Computed values

Task: estimate the r²SCAN result for Gd3Hg2Ni2 in Cmmm.
Answer: ρλ product along the least favorable axis 28.6 ×10⁻¹⁶ Ω m²